DFT results

| compound | theory | strain and crowding energy [eV per dimer] | ionisation energy [eV] |
|---|---|---|---|
| Si–O–Si(NH)(O) dimer capped with chlorine on the left and fluorine on the right, at a strain of +2% | PBE | 0.40 | 5.75 |